Calculated properties

1. sarcopside Fe₃(PO₄)₂, at a temperature of 600 K: r2SCAN+U lattice thermal conductivity κ_L 2.5 W m⁻¹ K⁻¹, lattice thermal conductivity without isotope scattering 2.5 W m⁻¹ K⁻¹, polycrystalline lattice thermal conductivity (100 nm grain size) 2.1 W m⁻¹ K⁻¹, phonon thermal diffusivity 0.79 mm²/s, constant-volume heat capacity 3.12 MJ/(m³ K), anharmonic phonon line width in % of frequency (heat-capacity-weighted average) 4.9
2. KAuSe (space group Cmcm), holes: HSE06 with spin–orbit coupling maximum PF/τ at 300 K with a Seebeck coefficient of at least 100 μV/K in magnitude 5.0 ×10¹⁰ W/(m K² s)
3. hexagonal La₂O₃ (space group #164), conduction electrons: HSE06 with spin–orbit coupling 900 K Seebeck coefficient when doped to 1e+18 carriers per cubic centimeter -785 μV K⁻¹, 900 K Seebeck coefficient when doped to 1e+19 carriers per cubic centimeter -586 μV K⁻¹, 900 K Seebeck coefficient when doped to 1e+20 carriers per cubic centimeter -389 μV K⁻¹, 900 K Seebeck coefficient when doped to 1e+21 carriers per cubic centimeter -199 μV K⁻¹
4. NaLi₂LaP₂ (space group #164), at a temperature of 300 K: DFT (r2SCAN) third-order anharmonic force in classically sampled thermal configurations as a percent of the harmonic force 17, four-phonon percentage of the total scattering rate of heat-carrying phonons 7, wave-like tunneling share of κ_L in percent 5